Calculated properties

monoclinic YBiSe$_3$ (#11) / r2SCAN + SOC (remark: The undoped crystal's own electrons and holes change the coefficient by 10 μV/K or more up to 10¹⁸ per cm³ at 900 K, and the second set's often at heavier doping and lower temperature too. Those values hang on the gap, and on giving electrons and holes the same relaxation time. r2SCAN usually makes a gap too narrow. HSE06 gives these bands a gap of 1.04 eV) / undoped Seebeck coefficient (600 K): -87 μV/K / undoped Seebeck coefficient (900 K): -88 μV/K